r2SCAN predicts that an In atom (neighbours O at 2.15, 2.25, 2.26, 2.39 and 2.45 Å; nearest metal Ga at 3.10 Å; 1.84 Å from the defect) with the most spin in its sphere at an O vacancy (charge +1; the missing O was bonded to 3 In; nearest metals In at 1.8 Å, In at 2.3 Å, In at 2.4 Å, Ga at 2.9 Å and Ga at 3.5 Å) in amorphous InGaZnO4 generated with a cooling rate of 3 K/ps (remark: a learned potential made the glass; it may ionize in a larger cell; this form is never the stable one in HSE06) has a l = 0 component of the spin population in the atom's PAW augmentation sphere of 0.137 electrons, a np↑ − np↓ within the atomic PAW sphere of 0.051 electrons and an atomic d spin population ρd within the PAW radius of 0.003 electrons.

r2SCAN gives a Ga atom (neighbours O at 1.80, 1.83, 1.87 and 1.96 Å; nearest metal Ga at 2.96 Å; 2.59 Å from the defect) at interstitial H (charge 0; as H on metal; nearest metals Zn at 1.6 Å, Ga at 2.6 Å, Zn at 3.2 Å, Ga at 3.4 Å and In at 3.4 Å) in amorphous 1:2:1 indium-gallium-zinc oxide (remark: a learned potential made the glass; the structure isn't a minimum in HSE06; this form is never the stable one in HSE06) a l = 0 component of the spin population in the atom's PAW augmentation sphere of -0.001 electrons, a np↑ − np↓ within the atomic PAW sphere of -0.002 electrons and an atomic d spin population ρd within the PAW radius of 0.000 electrons.